First-principles data

Task: estimate the hybrid DFT (HSE06) result for Ta2ZrSi2C5 (P3m1).
Answer: calculated energy gap 0.00 eV

Q: What does SCAN0 give for wurtzite BeS (P63mc) (ε_biax = -1.5% in the (11-20) plane)?
A: The calculated energy gap is 5.47 eV.
Measurements on unstrained BeS (F-43m) find a band gap of 5.5 eV.

Task: estimate the DFT (LDA) result for Sb2SnSe5 (P1) ((001)-plane biaxial strain: -2.4%, cell clamped out of plane).
Answer: calculated energy gap 1.00 eV

Q: What does DFT (LDA) give for Y2Si2O7 (P21/m)?
A: The calculated energy gap is 5.20 eV.

Task: estimate the WC result for intermetallic PtAgCu6 (P4/mmm).
Answer: calculated energy gap 0.00 eV

Q: What does HISS+SOC give for W2Si (tungsten silicide) (P-3m1)?
A: The calculated energy gap is 0.00 eV.

Task: estimate the hybrid DFT (HSE06) result for nine-layer rhombohedral BaRuO3 (-0.8% [0001] uniaxial strain).
Answer: calculated energy gap 0.00 eV

Task: estimate the optB88-vdW result for intermetallic WMnFeAl (F-43m) (ε_biax = +1% in the (001) plane).
Answer: calculated energy gap 0.00 eV